Compound  Symmetry  Method  Result
orthorhombic PdNiCuSn  Pmmm  optB86b-vdW  theoretical energy gap 0.0 eV
rock-salt ZrC  Fm-3m  SCAN  density of electronic states g(E) within roughly 0.2 eV on either side of the Fermi level 0.135 states/eV per atom